Simulation summary

We ran DFT-r2SCAN on an O atom (bonded to 1 In and 3 Zn; 3.95 Å from the defect) at interstitial H (charge -1; as a hydroxyl; nearest metals Zn at 2.4 Å, Zn at 2.4 Å, Ga at 2.5 Å, In at 2.9 Å and Ga at 2.9 Å) in low-density a-InGaZnO4 model with ρ = 5.53 g·cm⁻³ (remark: not checked against measurements; a learned potential made the glass; metals trap two of the electrons, and in HSE06 such forms are almost never as stable as charge +1; includes a lasting rearrangement of the glass; without the cell's charged background, about 0.2 eV higher per unit of positive charge; with the core hole its sign may differ) and found that its initial-state O 1s core-level shift (CLS) from the mean O binding energy in the defect-free film is -0.30 eV and its initial-state O 1s core-level shift (CLS) from the same atom's binding energy in the pristine structure is -0.17 eV.